We ran DFT (PBEsol) on GaAlSbP (space group P3m1) (remark: doubtful: the cell and its end members may not have kept one structure) and found that its GaAlP₂–GaAlSb₂ mixing energy (P3m1 endmembers as reference) is 119.0 meV per atom.